At the r2SCAN level, tetragonal NaCdOF (space group P4/mmm) shows a net spin moment of 0.00 μB per atom.
According to r2SCAN, cubic Fe3Rh4Sb5 (space group P-43m) has a net spin moment of 0.99 μB per atom.
At the r2SCAN level, RuO4 (space group C2/c) shows a net spin moment of 0.00 μB per atom.
At the r2SCAN level, triclinic Rb4Fe10O17 (space group P-1) (remark: the magnetic order is undecided) shows a net spin moment of 0.15 μB per atom.
At the r2SCAN level, ThSCl (space group Pmmn) shows a net spin moment of 0.00 μB per atom.
According to r2SCAN, monoclinic CaMnSi2O6 (space group C2) has a net spin moment of 0.00 μB per atom.
At the PBE level, monoclinic Ca3Ga2N4 (space group C2/c) shows a net spin moment of 0.00 μB per atom.
According to r2SCAN+rVV10, monoclinic Cu3Nb4S8 (space group P2/m) has a net spin moment of 0.00 μB per atom.
At the PBEsol level, NbBeB (space group P63/mmc) shows a net spin moment of 0.00 μB per atom.
At the r2SCAN level, cubic Na2TlGa (space group F-43m) shows a net spin moment of 0.00 μB per atom.
According to r2SCAN, LiFe4ScO8 (space group R3m) has a net spin moment of 0.71 μB per atom.
At the r2SCAN level, MgIrIn2 (space group P42/mnm) shows a net spin moment of 0.00 μB per atom.
At the r2SCAN+rVV10 level, orthorhombic MoBr2Cl (space group Pmmn) shows a net spin moment of 0.00 μB per atom.
At the r2SCAN+U level, NaV2WO8 (space group P2) (remark: the magnetic order is undecided) shows a net spin moment of 0.08 μB per atom.
According to r2SCAN, Co3Fe3O8 (space group Cm) has a net spin moment of 0.36 μB per atom.
According to rev-vdW-DF2, orthorhombic ThTe3 (space group Cmcm) has a net spin moment of 0.00 μB per atom.
At the HSEsol level, monoclinic Cu2SnBr6 (space group C2/m) shows a net spin moment of 0.00 μB per atom.
At the r2SCAN level, orthorhombic Al3O3N (space group Ima2) shows a net spin moment of 0.00 μB per atom.
According to r2SCAN+rVV10, trigonal Th2OCl (space group P-3m1) (remark: the magnetic order is undecided) has a net spin moment of 0.10 μB per atom.
At the PBE level, triclinic LiCuMn3O12 (space group P1) shows a net spin moment of 0.06 μB per atom.
According to r2SCAN, tetragonal MgHfPt2Sb2 (space group I-42d) has a net spin moment of 0.00 μB per atom.
At the r2SCAN+rVV10 level, tetragonal LiAgAl2Te4 (space group I-42m) shows a net spin moment of 0.00 μB per atom.
According to r2SCANh, orthorhombic LaLuSe3 (space group Cmcm) has a net spin moment of 0.00 μB per atom.
According to r2SCAN+rVV10, CsSnCl3 (space group R3c) has a net spin moment of 0.00 μB per atom.